Computed values

[DFT (r2SCAN)] MgZn7Se8 (F-43m), Br on Se's site, an ordered alloy, on the 16e site with 3 Zn + 1 Mg neighbours at a mean 2.47 Å: distance from the Br atom to its nearest neighbour, Mg (charge +1) = 2.61 Å, displacement of the Br atom from the lattice site (charge +1) = 0.02 Å